{"formula": "InGaZnO4 (amorphous)", "case": "O atom (bonded to 1 In, 1 Ga and 2 Zn at 1.85 to 2.44 Å), defect-free, melt-quenched sample 3", "xc": "LAK on r2SCAN geometries", "remark": "such values missed their lab check; a learned potential made the glass", "oxygen-17 quadrupolar coupling C_Q [MHz]": 3.27}